1. Al3AsSe3 (Cm): r²SCAN+rVV10 formation enthalpy -0.9 eV/atom